## a-SiO2 with a surface OH coverage of 4.1 per nm², reaction O-H* + HfCl4 → O-HfCl3* + HCl at a full inhibitor layer of (dimethylamino)trimethylsilane (bound by SiMe3(NMe2) + H* → SiC3H9* + C2H7N; 2.8 per nm²), less one molecule per cell,, 1.45 nm² surface unit cell
r2SCAN+rVV10 results
remark: one patch of a glass that a learned potential made; the slab has a lower form
reacting H–Cl bond distance at the saddle point: 1.45 Å
reacting Hf–O bond distance at the saddle point: 2.12 Å
reacting O–H bond distance at the saddle point: 1.37 Å
reacting Hf–Cl bond distance at the saddle point: 2.76 Å

## amorphous In-Ga-Zn oxide (In:Ga:Zn = 3:2:1), H atom (neighbours Ga at 1.56 Å (which has 4 O); nearest O at 2.43 and 2.60 Å) at interstitial H (charge -1; as H on metal; nearest metals Ga at 1.6 Å, In at 2.5 Å, In at 2.7 Å, Ga at 3.2 Å and Ga at 3.3 Å)
HSE06 on r2SCAN geometries results
remark: such values missed their lab check, which had only other elements; a learned potential made the glass; usually not the lowest form at this charge; includes a lasting rearrangement of the glass
electric quadrupole coupling constant C_Q of the ²H nucleus: 0.082 MHz
electric-field-gradient (EFG) asymmetry η: 0.09

## zinc blende Ge0.5Si0.5, Li incorporated on the Ge sublattice (Li_{Ge})
r2SCAN results
nearest-neighbour Li–Si distance, charge state 0: 2.42 Å
off-center displacement of Li (charge state 0): 0.42 Å
nearest-neighbour Li–Ge distance, charge state -1: 2.51 Å
off-center displacement of Li (charge state -1): 2.24 Å
nearest-neighbour Li–Ge distance, charge state -2: 2.52 Å
off-center displacement of Li (charge state -2): 2.22 Å

## Pca2_1 ZrO2 (011) slab in vacuum (8 cation layers), top and bottom surfaces each with 3 adsorbed HCl per 38 Å² cell, polar direction c
r2SCAN+rVV10 results
remark: not checked against measurements; it may have no barrier to the lower form; only metastable
⟨d(M–OH)⟩ for μ_2-OH on the P+ face: 2.15 Å
⟨q_Bader⟩ for OH coordinated by 2 cations on the positive polar face: -0.72 e
⟨d(M–OH)⟩ for μ_3-OH on the P+ face: 2.25 Å
⟨q_Bader⟩ for OH coordinated by 3 cations on the positive polar face: -0.68 e

## amorphous In-Ga-Zn oxide (In:Ga:Zn = 10:1:1), O atom (neighbours In at 2.08 Å (which has 5 O), In at 2.20 Å (5 O), In at 2.27 Å (6 O)), defect-free, quenched sample 1, 1 eV broadening, energy scale calibrated to ZnO's measured peak
r2SCAN with a full core hole results
remark: such values missed their lab check; a learned potential made the glass
O K-edge absorption onset at a cross section of 0.25 Mb: 531.03 eV
intensity-weighted mean energy of the O K-edge absorption (528–548 eV): 538.04 eV
X-ray absorption peak energy Ep (O K edge, 1st of 4 peaks): 533.0 eV
E_peak (O K-edge XAS, 2nd of 4 peaks): 538.1 eV
position of the 3rd of 4 oxygen K-edge X-ray absorption peaks: 543.6 eV
photon energy of the 4th of 4 absorption maxima at the oxygen K edge: 546.5 eV

## gas-phase reaction GeCl3(NHEt) → GeCl3(NH2) + C2H4
CCSD(T)//PBE0-D3(BJ) results
remark: not checked against measurements
reaction enthalpy change, ΔH_rxn (298 K): 68.4 kJ/mol

## gas-phase reaction TiCl4(OMe2) → TiCl4 + Me2O
a collision-limit estimate on ωB97M(2)//PBE0-D3(BJ) results
remark: not checked against measurements; at the collision or kT/h limit
maximum possible log10 k∞ at 200 °C, k∞ in s⁻¹: 13.0

## B impurity at the fcc Rh Σ9 (221)[1-10] symmetric tilt GB, 1.15 solute atoms/nm²
r2SCAN results
remark: this method missed its lab check
segregation energy at the most stable site, relative to the most stable site in bulk Rh (negative = bound): -1.08 eV